Simulation summary

crystal	method	remark	log10(compensating charge concentration [cm^-3])
WS2 with 10^20.3 niobium dopant atoms per cubic centimetre, synthesized at 1100 °C with the anion share set to 0.85	r2SCAN	an upper limit	12